Computed values

compound, space group, case, functional, remark, result
CsCl-type IrY, -, -, DFT-r2SCAN, -, calculated Eg 0.0 eV
ordered ScSb0.5As0.5, #129, -, DFT-r2SCAN, -, enthalpy of formation -1.3 eV atom⁻¹
TlAl7Cr7GeSb8O48, C2, -, r2SCAN+U, the magnetic order is undecided, largest atomic magnetic moment 1.78 Bohr magnetons; net magnetization 0.22 T; energy advantage of parallel spin alignment over the best alternative arrangement 0.0 meV per magnetic atom
LuPSe, #62, -, DFT-r2SCAN, -, K0 85 GPa
molybdenum trioxide, #63, (111) surface plane, DFT-r2SCAN, perhaps lowered by a distortion, surface energy γ 0.4 J/m²
Al3Hf3N, #227, -, DFT-r2SCAN, -, net spin moment 0.0 μB per atom
Zr3GeO8, I-42m, (100) surface, DFT-r2SCAN, -, surface energy γ 1.6 J/m²
Ga3Mn, #136, (101) surface plane, DFT-r2SCAN, -, surface energy γ 1.0 J/m²
Ni17Co16Lu15, #216, -, DFT-r2SCAN, -, volumetric mass density 10.98 g/cm³; formation energy ΔEcp relative to the most competing phases 34 meV atom⁻¹; cohesive energy 4.88 eV atom⁻¹; electronic density of states at the Fermi level N(EF) 0.60 per eV per atom
B2TeO6, #14, -, r2SCAN+D4, -, enthalpy of formation -1.8 eV atom⁻¹
ordered Mg0.5Hg0.5Se, #166, -, r2SCAN+rVV10, -, cell volume per atom 28 A^3/atom
triiron aluminide, #123, (102) surface plane, DFT-r2SCAN, -, surface energy γ 2.2 J/m²